[PBEsol on HSE06 geometries] BN (space group F-43m), B on N's site, charge +3, spin 1/2, about C1 symmetry (remark: this charge is never the stable one): sum of B atomic spin populations = 0.71 electrons, sum of N atomic spin populations = 0.29 electrons